With vdW-DF, we obtain for Nb2VSe4Te2 (P3m1) (remark: doubtful: it includes the strain energy of another functional's geometry) a formation energy per atom of -0.64 eV/atom.
Calculations on CaSeO3 (calcium selenite) (P2_1/c) with r2SCAN meta-GGA (remark: doubtful: it includes the strain energy of another functional's geometry) yield a formation energy per atom of -2.07 eV/atom.
Calculations on ordered AlP0.5As0.5 (R-3m) with PET-OMat-S (machine-learned potential) yield a formation energy per atom of -0.28 eV/atom.
With DFT (PBEsol), we obtain for AgAu3Ge (C2/c) a formation energy per atom of 0.00 eV/atom.
With HSE06 hybrid DFT, we obtain for Sr2V3O8 (C2/m) (remark: doubtful: it includes the strain energy of another functional's geometry) a formation energy per atom of -2.87 eV/atom.
Calculations on Zr4IrRhCo2 (Amm2) with HSE06 hybrid DFT (remark: doubtful: it includes the strain energy of another functional's geometry) yield a formation energy per atom of -0.53 eV/atom.
Calculations on MgSn3O4 (P4mm) with revTPSS (remark: doubtful: it includes the strain energy of another functional's geometry) yield a formation energy per atom of -1.62 eV/atom.
With rev-vdW-DF2, we obtain for ScInTe3 (Cmc2_1) a formation energy per atom of -0.73 eV/atom.
Calculations on WTaRe2Te8 (Imm2) with DFT-LDA (remark: doubtful: it includes the strain energy of another functional's geometry) yield a formation energy per atom of 0.09 eV/atom.
With SOGGA, we obtain for HfNi3Si4 (Pm) (remark: doubtful: it includes the strain energy of another functional's geometry) a formation energy per atom of -0.56 eV/atom.
With rMS-RPBEl, we obtain for TiCu2Al (P4/mmm) a formation energy per atom of -0.25 eV/atom.
Calculations on Ag2CaSiSSe3 (Cm) with DFT (PBEsol) yield a formation energy per atom of -0.69 eV/atom.